Simulation summary

According to ωB97X-D3(BJ), gaseous TaO2⁻ (singlet, anion of: tantalum dioxide) has a zero-point energy of 0.136 eV.

At the transition-state theory with Eckart tunneling on PBE0-D3(BJ)//ωB97X-D3(BJ) level, the gas-phase abstraction reaction of AlF₃ with SiH₃ to give AlF₂ and SiH₃F shows a log₁₀ of the second-order rate constant (cm³ molecule⁻¹ s⁻¹) in the infinite-pressure limit at 100 °C of -13.0, a log₁₀ of the second-order rate constant (cm³ molecule⁻¹ s⁻¹) in the infinite-pressure limit at 200 °C of -13.0, a log₁₀ of the second-order rate constant (cm³ molecule⁻¹ s⁻¹) in the infinite-pressure limit at 300 °C of -12.9 and a log₁₀ of the second-order rate constant (cm³ molecule⁻¹ s⁻¹) in the infinite-pressure limit at 400 °C of -12.8.

According to r²SCAN, interstitial O in amorphous In-Ga-Zn oxide (In:Ga:Zn = 1:1:2) (at a site where it rests at charge 0 as a peroxide ion, with O bonded to Ga at 1.89 Å, Ga at 1.97 Å, and O bonded to Zn at 2.10 Å, In at 2.14 Å) (remark: a learned potential made the glass; not checked against measurements, and a related check on crystals missed; a single hole may be bound too weakly; one site in one model; includes a lasting rearrangement of the glass) has an effective correlation energy U of -0.38 eV.

At the r2SCAN+rVV10 level, tetragonal P42/nmc Hf₀.₅Zr₀.₅O₂ with Ge substituting 6.25% of the cations (film constrained in plane to the (111) net of the polar phase, biaxially strained by +3%, own lowest-energy orientation, alloy modeled by one Hf₁₅Zr₁₅Ge₂O₆₄ SQS) (remark: the tetragonal cell is distorted, and is tetragonal only on average) shows a V per cation of 34.16 Å3 and a half the trace of the in-plane stress tensor (tensile positive) of 4.7 GPa.

According to LAK + Landauer transport, O at a (11-24)[1-100] STGB in hcp Ru (interstitial, 1.55 solute atoms/nm²) (remark: the same calculation in r2SCAN missed its lab check on pure metals' clean boundaries; may not be converged) has an excess specific resistance relative to the clean boundary of -0.078 fΩ m², an area-normalized resistance of 0.671 fΩ m², a mean reflection coefficient for electrons of 54.3 % and an areal Landauer conductance of 0.8092 ×10¹⁵ S/m².

According to ωB97X-D3(BJ), the gas-phase abstraction In(CH3)3 + CH3 → In(CH2)(CH3)2 + CH4 has a Hirshfeld charge of In in the first product of 0.58 e, a length of the new carbon–hydrogen bond in the second reaction product of 1.10 angstrom, a BO_Mayer(C–H) of the new bond in product 2 of 1.00 and a charge on the carbon centre in the second product by Hirshfeld partitioning of -0.17 e.

According to r2SCAN + T-matrix and Boltzmann transport, substitutional Be on the Al site (Be_Al) in corundum (Al₂O₃) (charge state -1, off-center Be, free-carrier scattering neglected, defect concentration 1×10²⁰ cm⁻³, directionally averaged) (remark: this method missed its lab check on dopants that give free carriers) has a lattice thermal conductivity at 300 K with defect scattering from the mass difference only of 38.4 W/mK.

At the r2SCAN+rVV10 level, the band of the Si-N stretch of NH2 bonded to Si (mixed with the motion of the slab's own bonds; one mode per cell) at the reacting site before the step N-H* + SiMe3(NMe2) → N-SiMe3* + HNMe2 on Si(100)-(2×1), with one NH2 and one H on each dimer, and every NH2 on the same side of the row (1.2 nm² cell) shows a mean length of the bonds involved in the stretch of 1.743 angstrom, a longitudinal Cartesian force constant between the bonded atoms of 19.9 eV/Å² and a contrib. of named motion to band of 74 %.